Simulation summary

GGA-PBEsol gives the (11-20) CsCoF3 surface (P63/mmc) (9.3 Å film) a total magnetic moment per atom of 0.60 Bohr magnetons per atom. r2SCAN meta-GGA predicts that the V_Cu^{×} defect in Ba2AuCu (Pmc21) (32-atom cell) has a displacement d_max of the most displaced host atom of 0.202 Å. HSE06 hybrid DFT predicts that the (11-20) PtNi3 surface (R-3m) (7.8 Å film) has a DOS within ~0.2 eV of EF of 0.273 states/eV per atom, a near-EF spin polarization of -11.91 % and a highest spin magnetic moment among all atomic sites of 1.235 μB. DFT-LDA gives the (110) MnAgAl2 surface (P4/mmm) (3.9 Å film) a near-EF spin polarization of -41.08 % and a highest spin magnetic moment among all atomic sites of 3.373 μB. vdW-DF-C09 predicts that a neutral Li interstitial in SiGe (Pmmn) (32-atom cell, Ge-rich) (remark: doubtful: it includes the strain energy of another functional's geometry) has a formation energy E_f of 0.16 eV. HISS gives the (001) lead sesquioxide surface (Pnma) (8.8 Å film) (remark: doubtful: it includes the strain energy of another functional's geometry) a surface energy γ of 0.64 J/m2. r2SCAN+D3(BJ) predicts that the (11-20) Mg2Cd3S3Te2 surface (R3m) (6.4 Å film) has a CBM depth below vacuum of 3.55 eV. vdW-DF-cx predicts that a freestanding sheet of TiZrTaSe6 (R3) (1 layer) (remark: doubtful) has a DOS within ~0.2 eV of EF of 0.474 states/eV per atom. r2SCAN meta-GGA gives CsRb2Ag3As2 (R-3m) a bulk modulus of 23 GPa. GGA-PBEsol gives the (001) Ni2Cu surface (C2/c) (10.1 Å film) a vacuum work function of 5.20 eV. TASK gives the (11-20) SrPdSb surface (P-6m2) (9.1 Å film) a DOS within ~0.2 eV of EF of 0.637 states/eV per atom. GGA-PBEsol gives the Cu_Ag defect in YAgIn5 (P4/mmm) (1 in 4) a DOS within ~0.4 eV of EF of 0.422 states/eV per atom. WC predicts that La2Zn6SiGe (Amm2) has a V/N of 18.4 Å³/atom. GGA-PBEsol predicts that K4H3F (I4/mmm) has a bulk modulus of 18 GPa. rSCAN gives MgZr6Sn (P-6m2) (remark: doubtful: it includes the strain energy of another functional's geometry) an E_f of -0.21 eV/atom. HSE06 hybrid DFT predicts that a (10-10) thin film of Ag2CrO2 (about 10 Å thick, with Na for the outermost Ag) has a DOS within ~0.2 eV of EF of 0.120 states/eV per atom, a near-EF spin polarization of 62.07 % and a highest spin magnetic moment among all atomic sites of 2.573 μB. r2SCAN meta-GGA gives Pd5Se4 (P21/c) a V/N of 18.8 Å³/atom. HSE06 hybrid DFT gives the Si_i^{×} defect in Y3NiIn3Si2 (P31m) (27-atom cell, from the pure elements) (remark: doubtful: it includes the strain energy of another functional's geometry) a formation energy E_f of 2.56 eV. r2SCAN meta-GGA gives the N_O defect (next to 1 Ru) in layered perovskite distrontium ruthenate (1 in 20) an energy of substitution of 4.19 eV. GGA-PBEsol predicts that the (001) MgRhIn2 surface (Cmcm) (16.8 Å film) has a vacuum work function of 3.90 eV. rev-vdW-DF2 gives a sheet of SrPbZn2O2S2 (P3m1) (1 layer) a calculated bandgap energy of 0.85 eV. r2SCAN+rVV10 gives the Cs_Ba defect in Ba3Cr2S6 (R-3c) (1 in 12) (remark: not the ground state) a net μ_spin per cell of 23 μB and a highest spin magnetic moment among all atomic sites of 2.958 μB. HSE06 hybrid DFT gives the (001) AgAuTe surface (C2/m) (5.6 Å film) (remark: doubtful) a calculated bandgap energy of 0.51 eV. PBEsol+DMFT predicts that Mn2PtNi6 (C2/m) has a largest lasting magnetic moment of any d shell in the paramagnetic regime of 3.418 μB and a max. d-shell μ_inst of 3.606 μB. r2SCAN+rVV10 gives a freestanding sheet of InPbClI2 (Cmcm) (1 layer) an average electron effective mass of 0.50 mₑ. HSE06 hybrid DFT predicts that the In_i^{×} defect in Ca5In (P4/mmm) (24-atom cell) has a DOS within ~0.4 eV of EF of 0.707 states/eV per atom. r2SCAN meta-GGA gives a neutral La vacancy (next to 6 Ag and 1 Pd) in La4PdAg3 (Pmm2) (32-atom cell) a DOS within ~0.4 eV of EF of 0.910 states/eV per atom. HSE06 hybrid DFT predicts that the (101) Mn2FeB2 surface (P4/mbm) (5.1 Å film) has a total magnetic moment per atom of 1.68 Bohr magnetons per atom. HISS predicts that the (100) Cd2Zn3S4Se surface (Imm2) (7.9 Å film) has a CBM depth below vacuum of 3.54 eV. r2SCAN meta-GGA predicts that a freestanding sheet of Sc2Sb2STe5 (remark: doubtful) has a valence band maximum below the vacuum level of 5.34 eV. MACE-MPA-0 (machine-learned potential) gives Hf3Zn2In (P4/mmm) a stiffness matrix element C44 of 77.98 GPa, a VRH Poisson's ratio of 0.308, a longitudinal acoustic velocity (polycrystalline average) of 3.825 km/s, a transverse sound velocity vt of the polycrystalline aggregate of 2.017 km/s and a Debye temperature (elastic) of 250.5 K. PBEsol+U predicts that the (010) AgCoF4 surface (Cmmm) (3.6 Å film) (remark: not the ground state; doubtful: it includes the strain energy of another functional's geometry) has a surface energy γ of 0.27 J/m2.